Simulation summary

r²SCAN run on C2 Fe1 Sc2 in C2/m finished: atomic volume = 13.2 Å^3/atom
PBEsol run on Fe1 Ni5 P1 in P4/mmm finished: near-Fermi-level density of states (DOS, window half-width ≈ 0.4 eV) = 0.648 states/eV per atom, near-E_F spin polarization = -32.57 %, max. atomic spin moment m_s = 3.070 μB
r²SCAN run on Ag1 Cr2 H4 O10 Sc1 in P-1, niobium substitutional on chromium (Nb_{Cr}), substitution level 1/6 finished: unit-cell parameter a = 5.613 Å, lattice parameter b = 6.029 Å, c lattice constant = 7.315 Å, doped-site bond distance d_avg, averaged over the 4 nearest neighbours = 1.851 Å, ΔV_atom/V_atom = 0.651 %
PBEsol run on Co1 Fe3 Mn1 Ni1 in P4mm (remark: doubtful) finished: atomic volume = 10.5 Å^3/atom